{"compound": "BaSrHfZrO6", "space_group": "No. 216", "method": "PBEsol", "formation energy from the elements [eV per atom]": -3.41}
{"compound": "GaAl", "space_group": "No. 8", "method": "PBEsol", "formation energy from the elements [eV per atom]": 0.02}
{"compound": "MnZn3", "space_group": "R-3m", "method": "LDA", "remark": "not the ground state; doubtful", "formation energy from the elements [eV per atom]": 0.11}
{"compound": "Cs2InScBrCl5", "space_group": "No. 107", "method": "PET-OMat-S (machine-learned potential)", "formation energy from the elements [eV per atom]": -1.98}
{"compound": "CoNi2Al", "space_group": "No. 166", "method": "PET-OMat-S (machine-learned potential)", "formation energy from the elements [eV per atom]": -0.13}
{"compound": "Na2H2SbI", "space_group": "No. 6", "method": "PBE", "formation energy from the elements [eV per atom]": -0.39}
{"compound": "HfTi2GeO8", "space_group": "P2/m", "method": "MACE-MPA-0+D3(BJ) (machine-learned potential)", "formation energy from the elements [eV per atom]": -2.99}
{"compound": "PbSi3C6", "space_group": "No. 160", "method": "r2SCAN", "remark": "doubtful: it includes the strain energy of another functional's geometry", "formation energy from the elements [eV per atom]": 1.03}
{"compound": "Mg2La", "space_group": "No. 71", "method": "PET-MAD-S 1.6 (machine-learned potential)", "formation energy from the elements [eV per atom]": -0.11}
{"compound": "Bi2PbSnO6", "space_group": "No. 148", "method": "PBE", "formation energy from the elements [eV per atom]": -1.27}
{"compound": "TiTaGe2Si2", "space_group": "No. 5", "method": "LDA", "remark": "doubtful: it includes the strain energy of another functional's geometry", "formation energy from the elements [eV per atom]": -0.49}
{"compound": "GdPdIn4", "space_group": "No. 11", "method": "PBE+U", "formation energy from the elements [eV per atom]": -0.44}